DFT results

With DFT (PBE), we obtain for InGaSb2 (space group P3m1) (+1.5% uniaxial strain along [1-100]) a calculated electronic band gap of 0.00 eV. As measured, unstrained Ga0.5In0.5Sb (alloy, F-43m) has a band gap of 0.43 eV.